DFT results

Ni4Zn3 [R-3] by r²SCAN → free-carrier plasma energy without interband screening 3.92 eV, smallest eigenvalue of the unscreened plasma frequency tensor 3.43 eV, lowest-energy plasmon 14.10 eV, −ε′/ε″ (633 nm) 0.48, absorptance averaged over the solar spectrum in the opaque limit 38 %, visible light transmittance of a 10 nm film 31 %
Y2GaSnGe [Pmmn] by r²SCAN → free-carrier plasma energy without interband screening 4.14 eV, smallest eigenvalue of the unscreened plasma frequency tensor 2.39 eV, lowest-energy plasmon 14.15 eV, −ε′/ε″ (633 nm) 0.02, absorptance averaged over the solar spectrum in the opaque limit 44 %, visible light transmittance of a 10 nm film 26 %
BaPtBiAs [Cmcm] by r2SCAN+rVV10 → free-carrier plasma energy without interband screening 3.39 eV, smallest eigenvalue of the unscreened plasma frequency tensor 1.81 eV, lowest-energy plasmon 11.93 eV, absorptance averaged over the solar spectrum in the opaque limit 47 %, visible light transmittance of a 10 nm film 31 %, spectral extent of optical hyperbolicity 0.00 eV
BaAgAuBi2 [P21/m] by r2SCAN+rVV10 → free-carrier plasma energy without interband screening 3.93 eV, smallest eigenvalue of the unscreened plasma frequency tensor 2.20 eV, lowest-energy plasmon 10.67 eV, absorptance averaged over the solar spectrum in the opaque limit 46 %, visible light transmittance of a 10 nm film 30 %, spectral extent of optical hyperbolicity 0.00 eV
Zr2NiZn3 [P63/mmc] by r²SCAN → free-carrier plasma energy without interband screening 3.58 eV, smallest eigenvalue of the unscreened plasma frequency tensor 2.91 eV, lowest-energy plasmon 15.21 eV, −ε′/ε″ (633 nm) 0.30, absorptance averaged over the solar spectrum in the opaque limit 40 %, visible light transmittance of a 10 nm film 27 %
Y2Pd3PtGa4 [P-4m2] by r²SCAN → free-carrier plasma energy without interband screening 4.67 eV, smallest eigenvalue of the unscreened plasma frequency tensor 3.46 eV, lowest-energy plasmon 13.73 eV, −ε′/ε″ (633 nm) 0.80, absorptance averaged over the solar spectrum in the opaque limit 34 %, visible light transmittance of a 10 nm film 39 %
Ni8Si2P [Immm] by r²SCAN → free-carrier plasma energy without interband screening 3.50 eV, smallest eigenvalue of the unscreened plasma frequency tensor 2.95 eV, lowest-energy plasmon 20.33 eV, −ε′/ε″ (633 nm) 0.34, absorptance averaged over the solar spectrum in the opaque limit 39 %, visible light transmittance of a 10 nm film 28 %
ScNiSn3 [Cmmm] by r²SCAN → free-carrier plasma energy without interband screening 3.53 eV, smallest eigenvalue of the unscreened plasma frequency tensor 1.82 eV, lowest-energy plasmon 14.03 eV, −ε′/ε″ (633 nm) 0.01, absorptance averaged over the solar spectrum in the opaque limit 42 %, visible light transmittance of a 10 nm film 20 %
Zr2CuP [Amm2] by r²SCAN → free-carrier plasma energy without interband screening 3.90 eV, smallest eigenvalue of the unscreened plasma frequency tensor 3.05 eV, lowest-energy plasmon 17.67 eV, absorptance averaged over the solar spectrum in the opaque limit 51 %, visible light transmittance of a 10 nm film 26 %, spectral extent of optical hyperbolicity 0.00 eV
V2CrPd [P4/mmm] by r²SCAN → free-carrier plasma energy without interband screening 3.97 eV, smallest eigenvalue of the unscreened plasma frequency tensor 3.31 eV, lowest-energy plasmon 10.55 eV, absorptance averaged over the solar spectrum in the opaque limit 39 %, visible light transmittance of a 10 nm film 17 %, spectral extent of optical hyperbolicity 0.00 eV
Sc3Al5 [Cmcm] by r²SCAN → free-carrier plasma energy without interband screening 3.59 eV, smallest eigenvalue of the unscreened plasma frequency tensor 3.23 eV, lowest-energy plasmon 14.73 eV, −ε′/ε″ (633 nm) 0.11, absorptance averaged over the solar spectrum in the opaque limit 41 %, visible light transmittance of a 10 nm film 26 %
Ni5Cu2Sb [I4/mmm] by r²SCAN → free-carrier plasma energy without interband screening 3.90 eV, smallest eigenvalue of the unscreened plasma frequency tensor 3.73 eV, lowest-energy plasmon 16.01 eV, −ε′/ε″ (633 nm) 0.50, absorptance averaged over the solar spectrum in the opaque limit 36 %, visible light transmittance of a 10 nm film 26 %